DFT results

DFT (r2SCAN) predicts that FeCoRh2 (space group P4/mmm) has a mean imaginary part of the interband dielectric function from 800 to 2500 nm of 38.
r²SCAN shifted to the HSE06 gap gives KPb2F5 (space group Cmcm) a direct-transition absorption onset at α = 1 × 10⁴ cm⁻¹ of 5.24 eV, a theoretical optical absorption onset relative to Eg of 0.27 eV, a direct-transition absorption onset at α = 10 × 10⁴ cm⁻¹ of 5.49 eV, an α_dir(589 nm) of 0.00 per μm and an ideal solar cell efficiency for a 0.5 μm thick absorber with direct absorption only of 0.0 %.